{"formula": "amorphous indium zinc oxide with an atomic In:Zn ratio of 1:5", "case": "O atom (bonded to 1 In and 3 Zn; to 2 In and 2 Zn without the defect; 2.61 Å from the defect) at interstitial H (charge -1; as H on metal; nearest metals In at 1.8 Å, Zn at 2.7 Å, In at 2.8 Å, Zn at 2.9 Å and Zn at 2.9 Å)", "xc": "LAK on r2SCAN geometries", "remark": "such values missed their lab check; a learned potential made the glass; usually not the lowest form at this charge; includes a lasting rearrangement of the glass", "quadrupole coupling C_Q of ¹⁷O [MHz]": -3.31}